Computed values

We ran r2SCAN on indium incorporated on the germanium sublattice (In_Ge) in tetragonal Ni5GeSi (P4/mmm) (1/4 substitution) and found that its mean density of states in a window of roughly ±0.4 eV centred on E_F is 0.591 states/eV per atom. We ran optB88-vdW on Ag substituting for Ru in Ta6VRu (I4/mmm) (1 in 4) and found that its mean density of states in a window of roughly ±0.4 eV centred on E_F is 0.972 states/eV per atom. When palladium incorporated on the manganese sublattice (Pd_Mn) in orthorhombic Al6Mn (1/6 substitution) is calculated with r2SCAN, the mean density of states in a window of roughly ±0.4 eV centred on E_F is 0.291 states/eV per atom. When boron incorporated on the carbon sublattice (B_C) (next to 3 Mo and 1 Ta) in trigonal MoTaSiC3 (P3m1) (1/12 substitution) is calculated with PBEsol (remark: doubtful: the average over energy may be far from the value at the Fermi level itself, and can even change the other way), the mean density of states in a window of roughly ±0.4 eV centred on E_F is 0.432 states/eV per atom.